DFT results

Ga₃AgPt₂Pd₂La₂ [I2₁2₁2₁] / HSE06 / calculated band gap 0.00 eV
GaBa₄Ge₇ [P-6m2] / r2SCAN+D3(BJ) / calculated band gap 0.00 eV
ordered Hf₀.₅Ti₃.₅Mo₃ [Pm] / HSE06 / calculated band gap 0.00 eV
HgSn₂SeTe₂ [C2] / HSE03 / calculated band gap 0.00 eV
scheelite-type BaMoO4 [I41/a], (001) surface, 12.6 Å film / LDA / calculated band gap 3.96 eV; vs measured: bulk BaMoO4 (scheelite, I41/a): optical gap = 4.3 eV (powder, solid-state synthesis at 900 C, crystallite size 154 nm, UV-Vis absorption)
RhRuSrP₂ (100) [I-4m2], 3.9 Å slab / HSE06 / calculated band gap 0.00 eV
Ni₃Fe₄ (11-20) [R3m], 6.2 Å slab / LDA / calculated band gap 0.00 eV
IrBa₃O₆ (010) [C2/m], 6.0 Å slab / HSE06 (remark: not the ground state) / calculated band gap 1.99 eV
ordered InP₀.₄As₀.₄Sb₀.₂ (010) [Cm], 8.6 Å slab / HSE06 / calculated band gap 1.61 eV
SnPO₃F [P2₁/c] / HSE06 / calculated band gap 4.45 eV
SnZr₈ [I4/mmm] / HSE06 / calculated band gap 0.00 eV
TcKRb₂O₄ (100) [I-4], 6.3 Å slab / r2SCAN / calculated band gap 0.82 eV
ordered MoSSe₀.₅Te₀.₅ [Pm] / HSEsol / calculated band gap 1.16 eV
SnZrHf₂S₈ [C2/m], atomically thin sheet, 2-layer-thick film / r2SCAN+D3(BJ) / calculated band gap 1.30 eV
SrO3 [Aea2], (100) surface, 11.7 Å film / HSE12 / calculated band gap 4.80 eV
Sc₂BiY₅O₁₂ [P1] / r2SCAN / calculated band gap 4.06 eV
BiPd₂Ca₂ (010) [C2/c], 8.5 Å slab / r2SCAN+SOC / calculated band gap 0.00 eV
D0a Pt₃Nb (100), 9.1 Å slab / HSE06 / calculated band gap 0.00 eV
GeTe (110) [P4/m], 13.8 Å slab / AM05 / calculated band gap 0.00 eV; vs measured: bulk GeTe (R3m): optical gap = 0.8 eV (crystalline, approximate absorption edge, probably Burstein-shifted above the true gap)
Ag₃Te (100) [I4/mmm], 10.7 Å slab / r2SCAN / calculated band gap 0.00 eV
AlCuIrRu (110) [P4mm], 6.1 Å slab / PBEsol / calculated band gap 0.00 eV
CuAu₄Pd₃ (010) [C2/m], 6.0 Å slab / HISS / calculated band gap 0.00 eV
Ag4Al3 [R3m], (11-20) surface, 5.8 Å film / SCAN+rVV10 / calculated band gap 0.00 eV
Cs3AuGe4 [Pmmn], (100) surface, 10.7 Å film / HSE06 / calculated band gap 0.56 eV
In5N4P [R3m] / LDA / calculated band gap 0.00 eV
GaAg₂CaS₄ (100) [I-42m], 10.2 Å slab / HISS / calculated band gap 0.00 eV
Ag₂IrY₃ (10-10) [P-3m1], 8.6 Å slab / vdW-DF3-opt2 / calculated band gap 0.00 eV
ordered Hf₀.₅Ti₀.₅Br₂.₅I₀.₅ [Cm] / r2SCAN+D3(BJ) / calculated band gap 0.20 eV
ordered Sc₀.₅Al₀.₅N (101) [P4/nmm], 11.5 Å slab / HSEsol / calculated band gap 0.94 eV
OsCs₂Cl₆ (110) [Fm-3m], 10.8 Å slab / HSE06 / calculated band gap 1.21 eV
Au₅Ta (110) [P4/mmm], 8.2 Å slab / r2SCAN / calculated band gap 0.00 eV
Pd₂PtCo₃, slab cut parallel to the (100) plane, slab thickness of about 11 Å, surface indexed in the ordered cell / PBEsol / calculated band gap 0.00 eV